Calculated properties

[Hf(C2H4NO2)(OH)(H2O)4]²⁺(aq) (pentagonal bipyramidal, singlet, ligand bound by 1 O on N and 1 carbonyl O, protonated at amide N; ligand, in any protonation state: acetohydroxamate) was studied in B3LYP-D4/C-PCM with no outer waters, where its oxygen–hydrogen bond length for the most positive hydrogen equals 0.972 Å, its zero-point energy equals 468.1 kJ/mol and its coordination number of the Hf center equals 7.

Within HSE06-D3(BJ)//r²SCAN+rVV10, the reaction Co* + Cl* + Hhfac(g) → Co(hfac)* + HCl(g) at the added Co atom (originally bonded to 4 Cl) on CoCl2(10-14) with an extra CoCl2 formula unit (1.49 nm² cell) (remark: not checked against measurements) is found to have a reaction energy of the ligand uptake step of -0.46 eV.

The reaction Cl* + H* → HCl(g) (recombinative desorption) at facing atoms of two dimer rows (Ge-Cl and Ge-H) on hydrogen-passivated (2×1) reconstruction of the germanium (001) surface, outside the reaction site (2.56 nm² cell) was studied in r²SCAN+rVV10 (remark: this method missed its lab check on barriers; a spin crossing wasn't calculated; a state with two lone dangling bonds may have a lower, spin-polarized form; no saddle was found), where its forward activation energy equals 2.39 eV.

Ni at the coincidence interface between Rh(111) and bilayer graphene (most stable site, one solute atom per 0.81 nm², matched at 13:16 surface cells, rotated by 13.9°, graphene strained by -1.6% and -1.6%) was studied in r²SCAN+rVV10 (remark: an idealized interface, with no sites tried inside the graphene), where its smallest Ni-Rh spacing around the Ni solute equals 2.59 Å, its Ni solute charge from Bader analysis equals 0.34 e, its local magnetic moment of the Ni solute from Hirshfeld analysis equals 1.04 Bohr magnetons and its volume of the Voronoi polyhedron around the Ni solute equals 13.1 Å^3.